formula	space group	system	theory	remark	isotropic ²⁵Mg hyperfine coupling a [MHz]	axial ²⁵Mg hyperfine coupling b (A∥ = a + 2b) [MHz]
magnesium oxide	-	B_Mg-Ti_Mg complex, charge +2, spin 1/2, about C1 symmetry, nucleus: Mg with 6 O at 2.07 to 2.24 Å, 2.94 Å from the atom with the most spin	r2SCAN on HSE06 geometries	the isotropic part lacks core polarization	-0.64	-0.16
wurtzite GaN	P63mc	In on Ga's site next to Mg on Ga's site, charge 0, spin 1/2, about C1 symmetry, nucleus: Mg with 4 N at 2.03 to 2.05 Å, part of the defect, 2.05 Å from the atom with the most spin	PBEsol on HSE06 geometries	may not be the lowest state of this charge; the cell is far too small for this state; not a gapped ground state in this method; sensitive to the k-mesh; the isotropic part lacks core polarization	1.13	-0.15
monoclinic hafnium oxide	-	Mg_Hf-Li_i complex, charge 0, spin 1/2, about C1 symmetry, nucleus: Mg with 6 O at 2.01 to 2.27 Å and 1 Li at 2.35 Å, part of the defect, 2.26 Å from the atom with the most spin	HSE06 hybrid DFT	this charge is never the stable one; the isotropic part lacks core polarization	1.59	-0.23
α-quartz SiO2	P3221	Hf on Si's site next to Mg on Si's site, charge -1, spin 1/2, about C1 symmetry, nucleus: Mg with 4 O at 1.83 to 2.03 Å, part of the defect, 2.03 Å from the atom with the most spin	r2SCAN on HSE06 geometries	HSE06, which gave the structure, may spread the hole too far; the isotropic part lacks core polarization	3.40	-0.22
α-alumina	R-3c	La_Al-Mg_Al complex, charge 0, spin 1/2, about C1 symmetry, nucleus: Mg with 6 O at 1.89 to 2.27 Å, part of the defect, 2.27 Å from the atom with the most spin	r2SCAN on HSE06 geometries	the isotropic part lacks core polarization	2.21	0.13
rutile TiO2	P42/mnm	Mg on Ti's site next to Mg on Ti's site, charge -1, spin 1/2, about C1 symmetry, nucleus: Mg with 6 O at 1.90 to 2.07 Å, part of the defect, 2.07 Å from the atom with the most spin	HSE06 hybrid DFT	this charge is never the stable one; the isotropic part lacks core polarization	1.77	-0.24
β-Ga2O3	C2/m	In on Ga's site next to Mg on Ga's site, charge +1, spin 1, on the Ga site with 6 O at a mean 2.00 Å and the Ga site with 6 O at a mean 2.00 Å, about C1 symmetry, nucleus: Mg with 6 O at 1.96 to 2.15 Å, part of the defect, 2.15 Å from the atom with the most spin	r2SCAN on HSE06 geometries	the isotropic part lacks core polarization	1.93	0.09
ordered Hf0.5Zr0.5O2	Pc	Mg_Hf-N_O complex, polar orthorhombic phase, Hf and Zr in alternate (001) planes, charge +2, spin 1/2, on the O site with 2 Hf and 1 Zr at a mean 2.11 Å, about C1 symmetry, nucleus: Mg with 6 O at 1.93 to 2.33 Å and 1 N at 2.30 Å, part of the defect, 2.3 Å from the atom with the most spin	PBEsol on HSE06 geometries	the isotropic part lacks core polarization	0.57	0.20